First-principles data

Crystal; Method; Remark; Reaction energy at infinite separation of the adsorbed species [eV]
decomposition of adsorbed Mo(CH₂CHCH₂)(CO) to adsorbed Mo(CH₂CHCH₂) and adsorbed CO on the Mo(111) surface; RPBE//rev-vdW-DF2; this method puts whole depositions too far uphill; -0.23